Simulation summary

r²SCAN+U gives AgCoS2O8 (P-1) a stiffness coefficient c24 of -1.7 GPa, a stiffness coefficient c25 of -2.1 GPa, a stiffness coefficient c26 of 4.1 GPa, a stiffness coefficient c34 of -1.5 GPa, a stiffness coefficient c35 of 0.2 GPa and a stiffness coefficient c36 of 0.4 GPa.
DFT (r2SCAN) gives intermetallic Zr7Rh3 (P6_3mc) a stiffness coefficient c11 of 165 GPa, a stiffness coefficient c12 of 90.1 GPa, a stiffness coefficient c13 of 91.9 GPa, a stiffness coefficient c33 of 143 GPa and a stiffness coefficient c44 of 30.3 GPa.
DFT (r2SCAN) gives La3CoGe (lanthanum cobalt germanide) (P2_1/m) a stiffness coefficient c11 of 68.5 GPa, a stiffness coefficient c12 of 25.9 GPa, a stiffness coefficient c13 of 40.2 GPa, a stiffness coefficient c22 of 74.3 GPa, a stiffness coefficient c23 of 32.3 GPa and a stiffness coefficient c33 of 71.3 GPa.
DFT (r2SCAN) gives YAg2BiS4 (yttrium silver bismuth sulfide) (P2/m) a stiffness coefficient c46 of -9.7 GPa.
DFT (r2SCAN) gives MgP8N14 (Cmcm) a stiffness coefficient c44 of 64.2 GPa, a stiffness coefficient c55 of 65.0 GPa and a stiffness coefficient c66 of 112 GPa.
DFT (r2SCAN) gives intermetallic VMo11 (Immm) a stiffness coefficient c11 of 423 GPa, a stiffness coefficient c12 of 158 GPa, a stiffness coefficient c13 of 220 GPa, a stiffness coefficient c22 of 487 GPa, a stiffness coefficient c23 of 156 GPa and a stiffness coefficient c33 of 424 GPa.
DFT (r2SCAN) gives HfZrFeGe2 (hafnium zirconium iron germanide) (C2/m) a stiffness coefficient c46 of 2.5 GPa.
DFT (r2SCAN) gives intermetallic Zr6PtSn2 (P-62m) a stiffness coefficient c11 of 196 GPa, a stiffness coefficient c12 of 76.5 GPa, a stiffness coefficient c13 of 97.7 GPa, a stiffness coefficient c33 of 147 GPa and a stiffness coefficient c44 of 74.5 GPa.
DFT (r2SCAN) predicts that RhV3O9 (rhodium vanadium oxide) (C2/c) has a stiffness coefficient c46 of 4.8 GPa.
DFT (r2SCAN) gives intermetallic Rh6CuIn5 (Cmmm) a stiffness coefficient c44 of 94.1 GPa, a stiffness coefficient c55 of 94.9 GPa and a stiffness coefficient c66 of 50.9 GPa.
DFT (r2SCAN) gives Eu2FeH6 (europium iron hydride) (Fm-3m) a stiffness coefficient c11 of 119 GPa, a stiffness coefficient c12 of 30.2 GPa and a stiffness coefficient c44 of 31.6 GPa.
DFT (r2SCAN) predicts that intermetallic Mg3Ni2Ag (P4/mmm) has a stiffness coefficient c11 of 129 GPa, a stiffness coefficient c12 of 51.3 GPa, a stiffness coefficient c13 of 72.6 GPa, a stiffness coefficient c33 of 104 GPa, a stiffness coefficient c44 of 67.7 GPa and a stiffness coefficient c66 of 53.5 GPa.